Computed values

DFT-r2SCAN gives Al-site Sb in NiAs-type AlP (1 out of 18) a density of states within about 0.4 eV of the Fermi level of 0.099 states/eV per atom.

r2SCAN-L gives FePd$_2$S$_2$ (#72) a density of states within about 0.4 eV of the Fermi level of 0.550 states/eV per atom.

DFT-PBEsol predicts that Sr$_2$Zn$_2$In$_5$Ga (#38) has a density of states within about 0.4 eV of the Fermi level of 0.309 states/eV per atom, a shear modulus (Hill average) of 26.49 GPa, a Young's modulus (Hill average) of 67.29 GPa, a highest zone-centre vibration of the computed cell of 224.2 cm⁻¹, an energy of mixing from SrZnIn3 and SrZnGa3 in the I4mm structure of -0.018 meV/atom and a Poisson's ratio (Hill average) of 0.270.

DFT-r2SCAN gives In substituting for Au in Sr2Pt3AuGe4 (P-4m2) (1 in 4) a density of states within about 0.4 eV of the Fermi level of 0.410 states/eV per atom.

BLYP predicts that Pb substituting for Ir in Mo3Ir (Pm-3n) (25% Pb) has a density of states within about 0.4 eV of the Fermi level of 1.017 states/eV per atom.

r2SCAN+SOC gives the neutral In vacancy (next to 1 N) in In$_6$NPSb$_4$ (#25) (24 atoms per supercell) a density of states within about 0.4 eV of the Fermi level of 0.351 states/eV per atom.

DFT-r2SCAN gives Sr$_2$Mg$_2$Zn$_3$AuGa$_4$ (#8) a density of states within about 0.4 eV of the Fermi level of 0.361 states/eV per atom and an energy of mixing from SrMgZn2Ga2 and SrMgAu2Ga2 in the P-3m1 structure of 1.789 meV/atom.

DFT-PBEsol predicts that the neutral Zr vacancy in Hf$_3$ZrN$_4$ (#187) (32 atoms per supercell) has a density of states within about 0.4 eV of the Fermi level of 0.251 states/eV per atom.